Calculated properties

Y$_2$GeAs (space group Cmcm), (0 0 1) facet, thickness t = 4.0 Å by HSE06 (remark: doubtful: this k-mesh is coarse for a metal) → electron affinity (EA) 2.7 eV
TlLaSeTe (space group R3m), (11$\bar{2}$0) facet, thickness t = 11.2 Å by MVS → electron affinity (EA) 2.9 eV
In8TeS2Se5, sheet by HSE06 (remark: doubtful) → electron affinity (EA) 4.1 eV
LaCsTe$_2$ (space group R3m), (11$\bar{2}$0) facet, thickness t = 9.3 Å by SG4 → electron affinity (EA) 2.4 eV
TiSiC2 (space group Pmc21), (110) surface, 11.4 Å film by PBEsol → electron affinity (EA) 3.6 eV
Cu$_2$GeSe$_2$Te (space group Imm2), (0 1 0) facet, thickness t = 11.9 Å by HSE06 (remark: doubtful: this k-mesh is coarse for a metal) → electron affinity (EA) 4.4 eV
SrCaTe4 (space group P4/nbm), (100) surface, 6.8 Å film by LDA → electron affinity (EA) 4.3 eV
MgCd3HgTe5 (space group Cm), (010) surface, 4.6 Å film by rMS-RPBEl → electron affinity (EA) 3.2 eV
germanium dioxide (GeO$_2$) (space group C2/m), (1 0 0) facet, thickness t = 13.7 Å by r2SCAN → electron affinity (EA) 5.8 eV
CsCl$_2$ (space group C2/m), (0 1 0) facet, thickness t = 9.4 Å by PBEsol → electron affinity (EA) 4.0 eV
LiAg3Cl4 (space group I-42m), (100) surface, 14.5 Å film by HISS+SOC → electron affinity (EA) 4.8 eV
GaCdSbTe (space group R3m), (11$\bar{2}$0) facet, thickness t = 6.6 Å by PBEsol → electron affinity (EA) 4.5 eV
AgSbS2 (space group Pnma), (100) surface, 12.3 Å film by HSE06 → electron affinity (EA) 4.8 eV
yttrium disulfide (YS$_2$) (space group P2$_1$/c), (0 0 1) facet, thickness t = 11.6 Å by optB86b-vdW → electron affinity (EA) 4.0 eV
ordered In$_{0.5}$Ga$_{0.5}$As (space group P$\bar{4}$m2), (1 0 0) facet, thickness t = 14.5 Å by PBEsol → electron affinity (EA) 4.3 eV
TlOCl, Br substituting for Cl in a sheet, 1 in 8 by PBEsol (remark: doubtful) → electron affinity (EA) 6.2 eV